First-principles data

With GGA-PBE, we obtain for the (001) surface of rock-salt PbSe (space group Fm-3m) (18.3 Å film) an electron affinity χ of 3.47 eV. Experimentally, PbSe (Fm-3m) has an electron affinity of 4.2 eV.
With GGA-PBEsol, we obtain for a 2D slab of ZrSnS2Se2 (space group #6) (2 layers thick) a theoretical bandgap energy of 0.00 eV.
Calculations on Hg3Zn3Te5Se (space group #157) with GGA-PBE yield an atomic volume of 32.4 Å³ per atom.
With SevenNet-0 (machine-learned potential), we obtain for ordered CuAl0.5In0.5SnO4 (space group #12) an atomic volume of 12.3 Å³ per atom.
Calculations on a 2D slab of bulk Janus 3R-MoSSe (number of layers: 1) with r²SCAN+rVV10 (remark: doubtful: it includes the strain energy of another functional's geometry) yield an E_form of -0.82 eV/atom.
With GGA-PBEsol, we obtain for the (100) face of rutile osmium(IV) oxide (film thickness 4.5 Å) an average distance from each atom to its closest neighbor of 1.918 Å, a z_max − z_min of the slab's atomic positions of 4.142 Å and a shortest nearest-neighbor distance of 1.913 Å.
Calculations on the neutral C vacancy (V(C)) in alpha-ditantalum carbide (space group #164) (27-atom host supercell, C-rich regime) with PET-OMat-S (machine-learned potential) yield an energy of formation of 2.82 eV.
With r²SCAN, we obtain for the (110) surface of antifluorite Na2Se (space group Fm-3m) (4.8 Å film) an electron affinity χ of 1.91 eV.